Simulation summary

compound & space group & case & method & remark & result \\
\hline
Au4In7Sb & P-43m & - & PBEsol & - & shear modulus (VRH average) 18.13 GPa; isotropic Young's modulus in the Voigt–Reuss–Hill (VRH) scheme 50.12 GPa; elastic stiffness coefficient c11 92.94 GPa; elastic stiffness coefficient c12 60.13 GPa; elastic stiffness coefficient c44 19.38 GPa; Poisson's ratio ν_H in the Hill approximation 0.382 \\
ZrGe2 (zirconium digermanide) & Fddd & - & r2SCAN & - & near-Fermi-level density of states (DOS, window half-width ≈ 0.2 eV) 0.311 states/eV per atom; direction-averaged Drude plasma frequency 5.457 eV; orientation-averaged ρλ product 13.86 10⁻¹⁶ Ω m² \\
Ti2VAlC2 & P63mc & - & HSE06 & - & volume per atom 11.8 Å3/atom \\
TiCuAl2 & Imm2 & on the lattice of CoCuAl2 & HSEsol & - & calculated E_g 0.00 eV \\
NbNi2Cu & P4/mmm & on the lattice of NbIr2Cu & PET-OMat-S (machine-learned potential) & without LO-TO splitting & highest optical phonon frequency at Γ 153 1/cm \\
NaAuH2 & R-3m & - & PET-MAD-S 1.6 (machine-learned potential) & - & bulk elastic modulus 25 GPa \\
InPS3 & Cmc21 & - & DD-r²SCANH+SOC & - & calculated E_g 0.94 eV \\
CaP (calcium monophosphide) & P-6m2 & - & r2SCAN & - & a-axis lattice constant 4.477 Å; unit-cell parameter c 5.608 Å; theoretical density 2.424 g/cm3; avg. NN distance r_NN 2.646 Å \\